At the r2SCAN+rVV10 level, cubic trisodium bismuthide shows a vibrational free energy (50 K) of 19 meV/atom, a vibrational free energy (100 K) of 12 meV/atom, a vibrational free energy (200 K) of -18 meV/atom, a vibrational free energy (298 K) of -58 meV/atom, a vibrational free energy (600 K) of -228 meV/atom and a vibrational free energy (1000 K) of -512 meV/atom.
According to HSE06 + spin-orbit coupling, p-type transport in CaO₆Pt₃ (Cmmm) has a Seebeck coefficient at 900 K (doping 1e+18 per cm³) of 509 μV/K, a Seebeck coefficient at 900 K (doping 1e+19 per cm³) of 523 μV/K, a Seebeck coefficient at 900 K (doping 1e+20 per cm³) of 329 μV/K and a Seebeck coefficient at 900 K (doping 1e+21 per cm³) of 119 μV/K.
At the hybrid DFT (HSE06) level, NdRbTe₂ (R3̄m) shows a undoped carriers of each sign (900 K) of 8.8e+14 per cm³.
According to r2SCAN+rVV10, CuO₄V (Imma) (evaluated at temperature T = 300 K) has a lattice thermal conductivity within one 100 nm grain (a) of 14 W/(m K), a lattice thermal conductivity within one 100 nm grain (b) of 6.0 W/(m K) and a lattice thermal conductivity within one 100 nm grain (c) of 1.2 W/(m K).